Calculated properties

In-Ga-O in the amorphous phase (In:Ga at. ratio 1:5), Ga atom (bonded to 4 O; to 5 O without the defect; 3.69 Å from the defect) at an O vacancy (charge +2; the missing O was bonded to 1 In and 2 Ga; nearest metals Ga at 2.5 Å, In at 2.7 Å, In at 3.4 Å, Ga at 3.6 Å and Ga at 3.7 Å); HSE06 on r2SCAN geometries (remark: such values missed their lab check; a learned potential made the glass; includes a lasting rearrangement of the glass); ⁷¹Ga quadrupole coupling constant (C_Q): -27.4 MHz